Calculations on an O atom (bonded to 3 Ga; 2.67 Å from the defect) at an O vacancy (charge +2; the missing O was bonded to 3 Ga; nearest metals Ga at 2.1 Å, Ga at 2.5 Å, Ga at 2.8 Å, Ga at 3.1 Å and Ga at 3.2 Å) in amorphous indium-gallium oxide (1:5 In:Ga) with LAK on r2SCAN geometries (remark: such values missed their lab check; a learned potential made the glass) yield an electric quadrupole coupling constant C_Q of the O-17 nucleus of 5.52 MHz.
With r2SCAN-D4/SMD//B3LYP-D4, we obtain for the aqueous cleavage of the Si-O bond of Si(NH2)3-OSiH3 (a cluster model of silicon oxynitride) by HO2⁻ (keeping its O-O bond) (3 additional explicit H₂O, etchant at 1 mol L⁻¹, alternative pathway (associative) rather than the lowest found) (remark: this method missed its lab check) a largest free energy barrier at 25 °C measured from the reactants or any preceding minimum of 48.6 kJ mol⁻¹.
Calculations on an O atom (bonded to 4 In; 3.19 Å from the defect) at an O vacancy holding one H (charge +1; as H on metal; the missing O was bonded to 4 In; nearest metals In at 2.3 Å, In at 2.4 Å, In at 2.5 Å, In at 2.5 Å and In at 3.0 Å) in am-In2O3 with LAK on r2SCAN geometries (remark: such values missed their lab check; a learned potential made the glass) yield an electric quadrupole coupling constant C_Q of the O-17 nucleus of -1.24 MHz.
With r2SCAN meta-GGA, we obtain for an extra Mo atom in amorphous sp²-bonded BN (mean over cells' lowest sites) (remark: not checked against measurements; the glass is a bond-switching model; the guest binds to a flaw of the glass in some cells; inside a band) a triple donor level (2+/3+) above E_v of -1.15 eV.
Calculations on a pair made of a nitrogen-on-selenium substitution and a nitrogen-on-selenium substitution in 2H-tungsten(IV) selenide (2H phase, experimental lattice parameters, 0 charge state, Cs symmetry) with DFT (PBEsol) yield an average N–W distance over 3 neighbors for the second of the defect's two N atoms of 2.007 angstrom and a mean separation of one of the defect's two nitrogen atoms from 3 neighbouring tungsten atoms of 2.007 angstrom.
Calculations on the reaction O-H* + Si2Cl6 → O-Si(SiCl3)Cl2* + HCl (first ligand exchange; SiCl3 = trichlorosilyl) on hydroxylated m-HfO2(-111) (2.3 terminal OH, 2.3 bridging OH and 2.3 H2O nm⁻²) (slab area 1.31 nm² per cell) with HSE06-D3(BJ)//r2SCAN+rVV10 (remark: other bonds change too) yield a calculated electronic gap of the thin slab model with its surface states following the reaction and release of any volatile product of 5.85 eV, a top of the slab's occupied states referenced to vacuum after the step once any gaseous product has left of -7.50 eV and a slab ε_LUMO referenced to the vacuum level (after the step, any evolved gas removed) of -1.65 eV.
Calculations on gaseous ZrHF (name: fluorohydridozirconium) with binary-encounter-Bethe (BEB) theory on G0W0 levels//ωB97X-D3(BJ) (remark: not checked against measurements) yield a total electron-impact ionization cross section at 50 eV of 7.28 Å², a total electron-impact ionization cross section at 70 eV of 7.46 Å², a total electron-impact ionization cross section at 100 eV of 7.17 Å², a total electron-impact ionization cross section at 200 eV of 5.70 Å², a total electron-impact ionization cross section at 500 eV of 3.40 Å² and a total electron-impact ionization cross section at 1000 eV of 2.08 Å².
Calculations on N on O's site in MgO (space group Fm-3m) (net spin 1 μB at charge 0 and 0 μB at charge -1) with HISS (remark: from an extrapolated curve; such barriers missed their lab check, and real ones can be far lower) yield a ΔE_b for e⁻ capture (Marcus), initial charge state 0 of 1.91 eV, a classical hole-capture energy barrier from the crossing of the configuration-coordinate curves, initial charge -1 of 0.60 eV and a Marcus activation energy for hole capture by the defect in charge state -1 of 0.56 eV.
Calculations on the reaction HCl(g) → HCl(surface, split or whole) on initially bare 4H-SiC(11-20) after adsorption of 7.5 HCl per nm² (1.07 nm^2 surface supercell) with r2SCAN+rVV10 (remark: this method missed its lab check on metals) yield an average ΔE of reaction over the coverage range from zero to the present coverage of -3.49 eV and a ΔE_r averaged over the coverage interval starting at 3.7 nm⁻² and ending at this coverage of -3.39 eV.
With ωB97X-D3(BJ), we obtain for the association complex formed by RhCl(PF3)2 and Al(C2H5)3 in the gas phase before they exchange ligands to yield Rh(C2H5)(PF3)2 and Al(C2H5)2Cl (in the singlet electronic state) a ΔS with respect to the free reactants at 298 K and 1 bar of -214.6 J/(mol K), a Rh–Al bond length (additional bond between the reactants) of 2.41 angstrom, a Mayer bond order of the extra rhodium–aluminum bond connecting the two reactant fragments of 0.58 and a net charge of the first reactant fragment from Hirshfeld population analysis of -0.01 e.
With r2SCAN meta-GGA, we obtain for an In atom (bonded to 6 O; to 7 O without the defect; 2.21 Å from the defect) at an O vacancy holding one H (charge -1; as H on metal; the missing O was bonded to 2 In and 2 Ga; nearest metals Ga at 1.9 Å, In at 2.1 Å, In at 2.2 Å, Ga at 2.3 Å and Ga at 3.6 Å) in amorphous indium-gallium oxide (1:1 In:Ga) (remark: not checked against measurements; a learned potential made the glass; metals trap two of the electrons, and in HSE06 such forms are almost never as stable as charge +1; without the cell's charged background, about 0.2 eV higher per unit of positive charge; with the core hole its sign may differ) an In 1s binding energy shift in the initial-state approximation, relative to the In mean in the pristine film of 0.15 eV and an In 1s binding energy shift without final-state effects, relative to the same atom in the absence of the defect of 0.36 eV.
Calculations on gaseous AlMe2(CH2SiMe3) (name: dimethyl(trimethylsilylmethyl)aluminium) with binary-encounter-Bethe (BEB) theory on G0W0 levels//ωB97X-D3(BJ) (remark: not checked against measurements) yield a rate coefficient for ionization by electron impact (Maxwell–Boltzmann distribution, k_BT_e = 2 eV) of 6.5e-16 m³/s, a rate coefficient for ionization by electron impact (Maxwell–Boltzmann distribution, k_BT_e = 3 eV) of 5.5e-15 m³/s, a rate coefficient for ionization by electron impact (Maxwell–Boltzmann distribution, k_BT_e = 5 eV) of 3.7e-14 m³/s and a rate coefficient for ionization by electron impact (Maxwell–Boltzmann distribution, k_BT_e = 10 eV) of 1.9e-13 m³/s.
Calculations on a nickel-on-aluminum substitution in aluminium nitride (1×10²⁰ defects per cm³ in the -2 charge state, 1 unpaired spin each, without phonon-carrier scattering, isotropic average) with r2SCAN + T-matrix and Boltzmann transport (remark: this method missed its lab check on dopants that give free carriers; the defect's scattering is probably a little low; leaves out scattering by the defect's spin or reorientation) yield a lattice thermal conductivity reduction at 300 K of 62 % and a defect contribution to the thermal resistivity at 300 K of 4.8 m K/kW.
With ωB97M-V with measured sublimation enthalpies and rev-vdW-DF2's formation energy of the solid, we obtain for the reaction TaH3Cp2(g) + 2 SiH3N(CH3)2(g) → TaSi2(s) + 2 CpH(g) + 2 CH3NCH2(g) + 9/2 H2(g) (remark: this method missed its lab check) a ΔH_rxn(298 K) of 2.19 eV.
With r2SCAN with a full core hole, we obtain for an O atom (neighbours Zn at 2.01 Å (which has 5 O), In at 2.10 Å (6 O), In at 2.18 Å (6 O), In at 2.23 Å (6 O)) in amorphous indium-zinc oxide (2:1 In:Zn) (quenched, defect-free, sample ID 4, 1 eV broadening applied, energy calibrant: measured ZnO peak) (remark: not checked against measurements; a learned potential made the glass) an O K-edge absorption intensity at the top of peak 1 of 2 (as a cross section) of 0.82 Mb and a σ_abs at O K-edge peak 2 of 2 of 1.00 Mb.
With PBE0-D3(BJ)/SMD//B3LYP-D4, we obtain for the water-only wet step that hydrolyses the Si-O bond of Si(CH2Cl)(CH3)2-OSiH3 (silylated oxide or low-k film cluster model) (associative pathway in pure water, 3 extra explicit H2O) (remark: this method missed its lab check; the change with temperature is unreliable) a log10(k_Eyring/s⁻¹) per bond at 80 °C in pure water of -7.6 and a log10(k_Eyring/s⁻¹) per bond at 160 °C in pure water of -5.6.
Calculations on the gas-phase abstraction Cu(P(CH3)3)(acac) + H → Cu(P(CH2)(CH3)2)(acac) + H2 (acac: acetylacetonate) with ωB97M-V//ωB97X-D3(BJ) (remark: this method missed its lab check on transition metals' reaction enthalpies) yield a reaction enthalpy ΔH_r (298 K) of -13.4 kJ mol⁻¹, a reaction Gibbs energy Δ_rG at 100 °C and 1 bar of -18.2 kJ mol⁻¹, a reaction Gibbs energy Δ_rG at 200 °C and 1 bar of -19.5 kJ mol⁻¹, a reaction Gibbs energy Δ_rG at 300 °C and 1 bar of -20.9 kJ mol⁻¹ and a reaction Gibbs energy Δ_rG at 400 °C and 1 bar of -22.2 kJ mol⁻¹.
With PBEsol on r2SCAN geometries, we obtain for a single Co impurity atom in a bond-switched amorphous SiO2 network at ordinary density (charge state +3, E_F at midgap, averaged over the lowest-energy site of each cell) (remark: not checked against measurements; the glass is a bond-switching model; charge or spin leaves the guest in some cells) an E_sol (ref. bulk Co) of 9.14 eV and a solution energy relative to a free Co atom of 3.32 eV.
Calculations on a normal Si-Si bond with 2 extra H atoms near the interface of SiO2 on the (001) face of Si0.75Ge0.25 strained to Si (located in Si0.75Ge0.25, interface 1 at a distance of 1.6 Å) with HSE06 hybrid DFT (remark: one site in one model; includes a wider rearrangement of the stack; its depth differs with its charge; not checked against measurements) yield a binding energy (positive if bound) relative to 2 separate atoms of interstitial H 8.3 Å into the Si0.75Ge0.25 (Fermi level at the VBM of Si0.75Ge0.25) of 1.97 eV, a binding energy (positive if bound) relative to 2 separate atoms of interstitial H 8.3 Å into the Si0.75Ge0.25 (Fermi level at mid-gap of Si0.75Ge0.25) of 2.88 eV and a binding energy (positive if bound) relative to 2 separate atoms of interstitial H 8.3 Å into the Si0.75Ge0.25 (Fermi level at the CBM of Si0.75Ge0.25) of 1.97 eV.
Calculations on a Zn atom (bonded to 4 O; 3.56 Å from the defect) at an O vacancy holding two H (charge +2; as one H on metal and a hydroxyl; the missing O was bonded to 2 Ga and 1 Zn; nearest metals Ga at 1.9 Å, Ga at 1.9 Å, Ga at 2.9 Å, Zn at 3.0 Å and Zn at 3.3 Å) in amorphous gallium-zinc oxide (1:2 Ga:Zn) with r2SCAN meta-GGA (remark: not checked against measurements; a learned potential made the glass; without the cell's charged background, about 0.2 eV higher per unit of positive charge; with the core hole its sign may differ) yield a Zn 1s binding energy shift in the initial-state approximation, relative to the Zn mean in the pristine film of 0.18 eV and a Zn 1s binding energy shift without final-state effects, relative to the same atom in the absence of the defect of 0.17 eV.
Calculations on an interstitial silver atom in ordered Mg0.5Zn0.5Se (space group P-4m2) (ordered structure, atoms exchanged with the bulk elements) with r2SCAN+rVV10 with HSE06 band edges (remark: a lower state may be missing; not checked against measurements) yield a defect formation energy at mid-gap of 1.33 eV and a favoured charge state with the Fermi energy at the middle of the band gap of 1 e.
Calculations on the gas-phase reaction Hf(CH3O)3Cp + SiH(NH2)3 → HfH(CH3O)2Cp + Si(NH2)3(OCH3) (second reactant: a molecular model of a hydride on nitride; surface modeled: silicon nitride) with ωB97M-V//ωB97X-D3(BJ) (remark: not checked against measurements) yield a reaction Gibbs energy Δ_rG at 200 °C and 1 bar of 26.6 kJ mol⁻¹, a reaction Gibbs energy Δ_rG at 300 °C and 1 bar of 25.8 kJ mol⁻¹ and a reaction Gibbs energy Δ_rG at 400 °C and 1 bar of 24.8 kJ mol⁻¹.
With r2SCAN+rVV10, we obtain for the etch step *PH2 + *PH → *P + PH3(g) (PH3 forming from PH2 and a neighbouring PH; once the site has reacted with 3 HBr) on clean GaP(110) (supercell cross-section 1.25 nm²) (remark: not checked against measurements; a better way to the gas may need less; the initial surface may have a lower form) an overall E_a (max. rise from any state to a later one, incl. desorption) of 2.20 eV.
Calculations on a surface N atom (bonded to 2 H and Si, and to Fe of the adsorbate; donating an H bond to N; level with the adsorbate-free surface's top heavy atom) beside the adsorbed product of the step Fe(CO)5 → Fe(CO)4* + CO on β-Si3N4(0001) with 6.0 NH2 and 6.0 NH per nm² (coverage 0.67 per nm²) with HSE06 ΔSCF on r2SCAN+rVV10 geometries (remark: its lab check passed, but had no case like this; the product may have lower forms; less sure, as electrons probably drifted into a level that the hole pulls down) yield a N 1s binding energy (referenced to the vacuum level of the adsorbate-free surface, calibrated to one measured line) of 402.59 eV and a N 1s relative binding energy (substrate line set to zero) of 2.15 eV.
With PBEsol ΔSCF on r2SCAN+rVV10 geometries, we obtain for a surface Ta atom (bonded to 14 Ta, and to N of the adsorbate; 2.2 Å below the adsorbate-free surface's top heavy atom) beside reacted NO (split into N (on Ta) and O (on Ta)) on clean Ta(110) (adsorbate coverage of 0.81 per nm²) (remark: other products may be lower) a BE(Ta 4f7/2) relative to the Fermi edge with single-line experimental calibration of 21.98 eV and a Ta 4f7/2 relative binding energy (substrate line set to zero) of 0.41 eV.
With HSE06 hybrid DFT, we obtain for a pair made of a zirconium-on-yttrium substitution and a calcium-on-yttrium substitution in cubic yttrium sesquioxide (most stable geometry for each charge state) (remark: not checked against measurements) an acceptor level (−/0) above E_v of 5.44 eV, a pressure coefficient of the energy separation from the VBM up to the (0/-1) level of 17 meV/GPa and a pressure derivative of the (0/-1) level depth below the conduction-band minimum of 12 meV/GPa.
With LAK on r2SCAN geometries, we obtain for an O atom (bonded to 1 Ga and 2 Zn; 3.16 Å from the defect) at an O vacancy holding one H (charge +1; as H on metal; the missing O was bonded to 1 Ga and 3 Zn; nearest metals Zn at 1.8 Å, Zn at 1.8 Å, Zn at 2.2 Å, Ga at 2.7 Å and Zn at 3.3 Å) in amorphous oxide with a metal composition of In:Ga:Zn = 1:1:2 (remark: such values missed their lab check; a learned potential made the glass) an electric quadrupole coupling constant C_Q of the O-17 nucleus of 4.98 MHz.
With DFT (PBEsol), we obtain for the band of the C-H stretch of CH3 bonded to Si (the higher in wavenumber of 2 such; one mode per cell) at the reacting site after the step SiMe3* → SiMe2* + Me* (earlier: SiMe3(NMe2) dissociates at its bond to NMe2) on clean Ru(0001) (supercell cross-section 1.0 nm²) (remark: not checked against measurements; the product may have lower forms) an infrared intensity per cell for polarization perpendicular to the surface of 1.8 km/mol.
With r2SCAN ΔSCF on HSE06 geometries, we obtain for a Zn atom (bonded to 4 O at 1.89 to 2.08 Å and 1 F at 2.18 Å; bonded to the added F; 6.6 Å into the amorphous InGaZnO4 from the interface) at Sn on Ga's site with added F (charge 0; 5.0 Å into the amorphous InGaZnO4 from the interface) in a stack of amorphous SiO2 on amorphous InGaZnO4 (model 2) (remark: atoms' shifts narrowly missed their lab check; one small model of the interface) a Zn 2p CLS vs. the same atom with the defect absent of -0.24 eV.
Calculations on the band of the bend of SiH bonded to Ge and two Si (2 modes per cell) at the reacting site after the step SiH2Cl2(g) → SiH2Cl* + Cl* (at two bonded surface atoms (bare Si and bare Ge)) on otherwise hydrogen-terminated Si(110) surface (supercell cross-section 1.3 nm²) with rev-vdW-DF2 (remark: the product may have lower forms) yield an intensity-weighted average harmonic wavenumber of 604 cm^-1.
With DFT (PBEsol), we obtain for AlAs (space group F-43m) (under a constant hydrostatic pressure of 8 GPa, in tension along [100], other stresses relaxed, stress and strain counted from the hydrostatic state) a Cauchy stress at 1% tensile strain of 0.71 GPa, a Cauchy stress at 2.5% tensile strain of 1.88 GPa, a Cauchy stress at 5% tensile strain of 4.02 GPa, a Cauchy stress at 7.5% tensile strain of 6.44 GPa, a Cauchy stress at 10% tensile strain of 9.05 GPa and a Cauchy stress at 12.5% tensile strain of 11.9 GPa.
Calculations on an ordered monolayer of the sulfonic acid C18H38O3S (R-SO3H → RSO3* + H*, R = octadecyl, H* on a surface anion) on bare GaN(10-10) (3.04 molecules per nm², 1 per cell) with rev-vdW-DF2 yield a number of gauche dihedrals in the tail chains of 0 per cell, an average number of bonds between adsorbate and surface, N_b of 2 per molecule and an average O(molecule)–Ga(surface) bond distance of 2.00 angstrom.